DFT results

## Rb₃KIn₄P₄H₄ (space group R3m)
PET-OMAD-S (machine-learned potential) results
G_VRH: 18.47 GPa
E_VRH: 45.99 GPa
C11: 67.58 GPa
C12: 27.51 GPa
C13: 14.38 GPa
C33: 38.56 GPa

## Pu₂Rh₂In (space group P4/mbm)
PBEsol results
volume: 20 A^3/atom

## BeAs₂ (space group C2/c), +1.6% biaxial strain in the (001) plane
rMS-RPBEl results
calculated band gap Eg: 0.6 eV

## CrMnRh₄Al₂ (space group P4/mmm)
PBEsol results
net magnetic moment μ: 0.9 Bohr magnetons per atom

## Sr₃Pd₃Ga₂Sn (space group Amm2)
r2SCAN+SOC results
calculated band gap Eg: 0.0 eV

## Y2AuMg (space group Fm-3m), +2% biaxial strain in the (111) plane
r²SCAN results
volume: 25 A^3/atom

## Ti2SiGe (space group Pmmm)
PET-OMAD-S (machine-learned potential) results
formation energy: -0.6 eV per atom

## CdSnAs2 (space group Cm), on the lattice of HgSnAs2
PBEsol+D3(BJ) results
density of states within about 0.2 eV of the Fermi energy: 0.195 states/eV per atom
Fermi velocity averaged over the Fermi surface: 3.584 10⁵ m/s